Computed values

hybrid DFT (HSE06) predicts that ThHf2O6 in C2/m, No. 12 has a calculated minimum vertical gap between the valence and conduction bands of 6.72 eV, a crystal density of 8.71 g cm⁻³ and an E_hull (compound itself excluded from the hull) of 49 meV atom⁻¹.

r2SCAN+rVV10 gives Li16Zn8Al16Se39 in P1, No. 1 a crystal density of 3.81 g cm⁻³, an E_hull (compound itself excluded from the hull) of 39 meV atom⁻¹ and a cohesive energy of 3.71 eV/atom.

r2SCAN+rVV10 gives Ag7Hg4AlSn3TcTe8Se8 in P1 a formation energy per atom of -0.18 eV/atom.

DFT (r2SCAN) gives Cs2B3ON3 in P321, No. 150 a V/N of 18.7 A^3/atom.